DFT-PBEsol gives SnSi4C5 (Imm2) a lowest zone-center optical phonon frequency (negative if imaginary) of 150.6 1/cm.
DFT-PBEsol gives liberite (Li2BeSiO4) (under uniaxial strain of +2.25% in the [010] direction, other dimensions fixed) a ΔE vs. the undeformed cell of 2.539 meV atom⁻¹ and a uniaxial normal stress (compression negative) of 4.601 GPa.